Simulation summary

Ge dangling bond (backed by two Si and one Ge) with added H near the interface of SiO2 on relaxed Si0.25Ge0.75(001), distance from interface 1 into the Si0.25Ge0.75: 1.4 Å
functional: DFT (r2SCAN)
remark: one site in one model; shallow levels aren't counted; a lower structure may be missing
stable charge state across the Si0.25Ge0.75 band gap: 0.00 e